DFT results

According to DFT (r2SCAN), orthorhombic V2Ru3Si (space group Cmmm) has a magnetization M of 0.27 μB/atom.

At the r2SCAN shifted to the HSE06 gap + spin-orbit coupling level, Rb3Th2NpN6 (space group C2/m) shows a refractive index along c* at a wavelength of 589 nm of 2.30, a refractive index along the a axis at 589 nm of 2.88 and a refractive index at 589 nm for light polarized along b of 2.88.

According to DFT (r2SCAN), Sc2Rh2Ga3Al (space group Cm) has a d_NN(Rh–Al) of 2.49 Å, a d_NN(Rh–Ga) of 2.52 Å and a d_NN(Sc–Rh) of 2.67 Å.

At the r2SCAN+rVV10 level, rhombohedral AcBr2F (space group R3m) shows an electron effective mass in the ab plane of 0.64 m₀ and an electron effective mass m_e* along the c direction of 1.4 m₀.

According to DFT (r2SCAN), hexagonal YCo3Ga2 (space group P-62m) has an yttrium 4d occupation number per atom of 2.1, a normalized first moment of the occupied Y 4d projected density of states about E_F of -2.72 eV, a cobalt 3d occupation number per atom of 7.8, a normalized first moment of the occupied Co 3d projected density of states about E_F of -2.38 eV, a gallium 4s occupation number per atom of 1.2 and a normalized first moment of the occupied Ga 4s projected density of states about E_F of -7.14 eV.

At the DFT (r2SCAN) level, YZnAl (space group P63/mmc) shows a CIE 1976 lightness of 71, an a* (CIELAB colour) of 8, a b* value of 8 and a chroma in the CIE L*a*b* colour space of 11.

At the r2SCAN+rVV10 level, rhombohedral K2AgSn3S8 (space group R3m) shows a DOS at E_F of 0.14 per eV per atom.

According to DFT (r2SCAN), tetragonal Ti5WFe4 (space group P4/mmm) (remark: metallic, and in good metals electrons carry most of the heat) has a B/G of 2.16, a longitudinal sound velocity of 6.41 km s⁻¹, a transverse speed of sound of 3.43 km s⁻¹, a mean sound speed of 3.83 km s⁻¹, a Θ_D of 481 K and a κ_min of 1.3 W/(m·K).